DFT (r2SCAN) predicts that an O atom (bonded to 2 In, 1 Ga and 1 Zn; 3.19 Å from the defect) at an O vacancy (charge 0; the missing O was bonded to 1 In, 2 Ga and 1 Zn; nearest metals Ga at 1.8 Å, In at 1.8 Å, Zn at 2.5 Å, Ga at 2.5 Å and Ga at 3.5 Å) in amorphous In-Ga-Zn-O (In:Ga:Zn = 3:2:1) (remark: such values missed their lab check; a learned potential made the glass) has an oxygen-17 quadrupolar coupling C_Q of 2.49 MHz and a η_Q of 0.65.
LAK on r2SCAN geometries predicts that an O atom (bonded to 2 In and 2 Ga; 3.41 Å from the defect) at an O vacancy holding one H (charge +1; as H on metal; the missing O was bonded to 2 In and 2 Ga; nearest metals In at 1.9 Å, Ga at 2.0 Å, In at 2.1 Å, Ga at 2.9 Å and Ga at 3.6 Å) in a-InGaO (In:Ga = 2:1) (remark: such values missed their lab check; a learned potential made the glass; includes a lasting rearrangement of the glass) has an oxygen-17 quadrupolar coupling C_Q of -2.96 MHz.
LAK on r2SCAN geometries predicts that an O atom (bonded to 1 In and 2 Ga at 1.85 to 2.18 Å) in a-InGaO (In:Ga = 3:1) (quenched structure 7, no defects) (remark: such values missed their lab check; a learned potential made the glass) has an oxygen-17 quadrupolar coupling C_Q of -4.94 MHz.
LAK on r2SCAN geometries gives an O atom (bonded to 2 In and 2 Zn; to 1 In and 2 Zn without the defect; 2.81 Å from the defect) at an O vacancy (charge +2; the missing O was bonded to 1 In and 3 Zn; nearest metals Zn at 2.3 Å, In at 2.4 Å, Zn at 2.8 Å, Zn at 2.9 Å and Zn at 3.0 Å) in amorphous In-Zn oxide (In:Zn = 1:2) (remark: such values missed their lab check; a learned potential made the glass) an oxygen-17 quadrupolar coupling C_Q of -1.59 MHz.
LAK on r2SCAN geometries gives an O atom (bonded to 2 In and 2 Zn; to 3 In and 1 Zn without the defect; 3.35 Å from the defect) at an O vacancy with one H 3.7 Å away (charge +1; as H on metal; the missing O was bonded to 3 In and 1 Zn; the metals nearest to the vacant site are Zn at 1.6 Å, In at 2.1 Å, In at 2.6 Å, Zn at 3.0 Å and In at 3.0 Å) in amorphous In-Ga-Zn oxide (In:Ga:Zn = 5:1:3) (remark: such values missed their lab check; a learned potential made the glass) an oxygen-17 quadrupolar coupling C_Q of 4.34 MHz.
LAK on r2SCAN geometries gives an O atom (bonded to 4 Zn at 1.91 to 2.05 Å) in amorphous Ga-Zn oxide (Ga:Zn = 1:5) (defect-free, quenched sample 7) (remark: such values missed their lab check; a learned potential made the glass) an oxygen-17 quadrupolar coupling C_Q of -2.07 MHz.
LAK on r2SCAN geometries gives an O atom (bonded to 2 In and 1 Ga at 1.83 to 2.09 Å) in amorphous In-Ga-Zn oxide (In:Ga:Zn = 3:1:1) (defect-free, quenched sample 7) (remark: such values missed their lab check; a learned potential made the glass) an oxygen-17 quadrupolar coupling C_Q of 5.00 MHz.
HSE06 on r2SCAN geometries predicts that an O atom (bonded to 3 Ga; 2.99 Å from the defect) (the lower in coupling of 2 such) at interstitial H (charge -1; as H on metal; nearest metals Ga at 1.6 Å, Zn at 1.9 Å, Ga at 3.0 Å, Ga at 3.2 Å and Ga at 3.2 Å) in a-GaZnO (Ga:Zn = 5:1) (remark: such values missed their lab check; a learned potential made the glass; usually not the lowest form at this charge) has an oxygen-17 quadrupolar coupling C_Q of 3.86 MHz.
LAK on r2SCAN geometries gives an O atom (neighbours Ga at 1.86 Å (which has 4 O), Ga at 1.90 Å (4 O), In at 2.09 Å (5 O); 2.36 Å from the defect) at an O vacancy holding one H (charge +1; as H on metal; the missing O was bonded to 1 In and 2 Ga; nearest metals Ga at 1.7 Å, In at 2.1 Å, Ga at 2.3 Å, Ga at 3.2 Å and Ga at 3.4 Å) in a-InGaO (In:Ga = 1:5) (remark: such values missed their lab check; a learned potential made the glass) an oxygen-17 quadrupolar coupling C_Q of 5.93 MHz and a η_Q of 0.32.
HSE06 on r2SCAN geometries gives an O atom (bonded to 1 In and 2 Ga; 2.30 Å from the defect) at interstitial H (charge +1; as a hydroxyl; nearest metals Ga at 2.3 Å, Ga at 2.6 Å, In at 2.6 Å, In at 3.0 Å and Ga at 3.0 Å) in amorphous In-Ga-Zn-O (In:Ga:Zn = 2:3:1) (remark: such values missed their lab check; a learned potential made the glass) an oxygen-17 quadrupolar coupling C_Q of 6.00 MHz.
LAK on r2SCAN geometries gives an O atom (bonded to 1 In and 2 Ga; 2.82 Å from the defect) at interstitial H (charge -1; as a hydroxyl; nearest metals Ga at 2.5 Å, Ga at 2.5 Å, Ga at 2.5 Å, Ga at 2.6 Å and In at 2.8 Å) in a-InGaO (In:Ga = 1:2) (remark: such values missed their lab check; a learned potential made the glass; metals trap two of the electrons, and in HSE06 such forms are almost never as stable as charge +1; includes a lasting rearrangement of the glass) an oxygen-17 quadrupolar coupling C_Q of 2.51 MHz.
LAK on r2SCAN geometries gives an O atom (bonded to 1 In, 1 Ga and 1 Zn; 3.16 Å from the defect) at interstitial H (charge +1; as a hydroxyl; nearest metals Zn at 2.4 Å, Ga at 2.6 Å, Zn at 2.6 Å, Zn at 2.7 Å and In at 2.8 Å) in amorphous In-Ga-Zn-O (In:Ga:Zn = 5:1:6) (remark: such values missed their lab check; a learned potential made the glass) an oxygen-17 quadrupolar coupling C_Q of 3.18 MHz.
LAK on r2SCAN geometries predicts that an O atom (bonded to 2 In and 2 Zn; 2.61 Å from the defect) at interstitial H (charge -1; as H on metal; nearest metals Zn at 1.6 Å, Zn at 1.8 Å, Ga at 2.5 Å, Zn at 3.1 Å and In at 3.2 Å) in amorphous In-Ga-Zn oxide (In:Ga:Zn = 1:3:6) (remark: such values missed their lab check; a learned potential made the glass; usually not the lowest form at this charge; the sign means little, as η is near 1) has an oxygen-17 quadrupolar coupling C_Q of -2.42 MHz.
HSE06 on r2SCAN geometries gives an O atom (bonded to 2 In and 1 Ga; 3.51 Å from the defect) at an O vacancy (charge +2; the missing O was bonded to 1 In and 2 Ga; nearest metals Ga at 2.1 Å, In at 2.3 Å, Ga at 2.4 Å, Ga at 3.0 Å and In at 3.5 Å) in amorphous In-Ga oxide (In:Ga = 1:1) (remark: such values missed their lab check; a learned potential made the glass) an oxygen-17 quadrupolar coupling C_Q of 5.46 MHz.
HSE06 on r2SCAN geometries gives an O atom (bonded to 2 In, 1 Ga and 1 Zn; 2.45 Å from the defect) at an O vacancy (charge +2; the missing O was bonded to 4 In; nearest metals In at 2.0 Å, In at 2.6 Å, In at 2.6 Å, In at 2.7 Å and In at 3.6 Å) in amorphous In-Ga-Zn-O (In:Ga:Zn = 4:1:1) (remark: such values missed their lab check; a learned potential made the glass; includes a lasting rearrangement of the glass) an oxygen-17 quadrupolar coupling C_Q of 4.70 MHz.
LAK on r2SCAN geometries predicts that an O atom (bonded to 2 In and 2 Zn at 2.00 to 2.14 Å) in amorphous In-Ga-Zn-O (In:Ga:Zn = 2:1:3) (quenched structure 7, no defects) (remark: such values missed their lab check; a learned potential made the glass; the sign means little, as η is near 1) has an oxygen-17 quadrupolar coupling C_Q of -2.79 MHz.
LAK on r2SCAN geometries gives an O atom (bonded to 2 Ga and 1 Zn; 3.64 Å from the defect) at an O vacancy (charge +2; the missing O was bonded to 2 Ga and 1 Zn; nearest metals Ga at 2.3 Å, Zn at 2.3 Å, Ga at 2.4 Å, Ga at 3.1 Å and Ga at 3.4 Å) in a-GaZnO (Ga:Zn = 2:1) (remark: such values missed their lab check; a learned potential made the glass) an oxygen-17 quadrupolar coupling C_Q of 5.09 MHz.
DFT (r2SCAN) predicts that an O atom (bonded to 3 In and 1 Zn; 3.30 Å from the defect) at interstitial H (charge +1; as a hydroxyl; nearest metals Zn at 2.5 Å, In at 2.8 Å, In at 2.9 Å, In at 3.0 Å and In at 3.0 Å) in amorphous In-Ga-Zn oxide (In:Ga:Zn = 10:1:1) (remark: such values missed their lab check; a learned potential made the glass; the structure isn't a minimum in HSE06; includes a lasting rearrangement of the glass) has an oxygen-17 quadrupolar coupling C_Q of 1.91 MHz and a η_Q of 0.29.
LAK on r2SCAN geometries predicts that an O atom (bonded to 2 Ga and 2 Zn at 1.86 to 2.48 Å) in a-GaZnO (Ga:Zn = 1:1) (quenched structure 5, no defects) (remark: such values missed their lab check; a learned potential made the glass; the sign means little, as η is near 1) has an oxygen-17 quadrupolar coupling C_Q of 3.42 MHz.
HSE06 on r2SCAN geometries predicts that an O atom (bonded to 4 In; 2.96 Å from the defect) at an O vacancy (charge +2; the missing O was bonded to 3 In; nearest metals In at 2.0 Å, In at 2.1 Å, In at 2.2 Å, In at 3.4 Å and In at 3.6 Å) in amorphous In₂O₃ (a-In₂O₃) (remark: such values missed their lab check; a learned potential made the glass) has an oxygen-17 quadrupolar coupling C_Q of -4.05 MHz.
LAK on r2SCAN geometries predicts that an O atom (bonded to 3 Ga; 2.82 Å from the defect) at an O vacancy holding one H (charge +1; as H on metal; the missing O was bonded to 2 Ga and 1 Zn; nearest metals Ga at 2.1 Å, Zn at 2.3 Å, Ga at 2.4 Å, Ga at 3.0 Å and Zn at 3.2 Å) in a-GaZnO (Ga:Zn = 1:2) (remark: such values missed their lab check; a learned potential made the glass; includes a lasting rearrangement of the glass) has an oxygen-17 quadrupolar coupling C_Q of 5.86 MHz.
LAK on r2SCAN geometries predicts that an O atom (bonded to 3 Ga at 1.82 to 1.98 Å) in amorphous In-Ga-Zn-O (In:Ga:Zn = 1:2:1) (quenched structure 8, no defects) (remark: such values missed their lab check; a learned potential made the glass) has an oxygen-17 quadrupolar coupling C_Q of -2.58 MHz.
HSE06 on r2SCAN geometries gives an O atom (bonded to 4 In; 2.82 Å from the defect) at an O vacancy holding one H (charge -1; as H on metal; the missing O was bonded to 3 In; nearest metals In at 1.7 Å, In at 1.9 Å, In at 2.2 Å, In at 3.3 Å and In at 3.7 Å) in a-InZnO (In:Zn = 2:1) (remark: such values missed their lab check; a learned potential made the glass; it may ionize in a larger cell; metals trap two of the electrons, and in HSE06 such forms are almost never as stable as charge +1) an oxygen-17 quadrupolar coupling C_Q of 2.86 MHz.
HSE06 on r2SCAN geometries gives an O atom (bonded to 3 In; 2.92 Å from the defect) at an O vacancy (charge +2; the missing O was bonded to 2 In and 2 Zn; nearest metals Zn at 2.3 Å, In at 2.4 Å, In at 2.4 Å, Zn at 2.7 Å and In at 3.8 Å) in a-InZnO (In:Zn = 5:1) (remark: such values missed their lab check; a learned potential made the glass; the sign means little, as η is near 1) an oxygen-17 quadrupolar coupling C_Q of -4.94 MHz.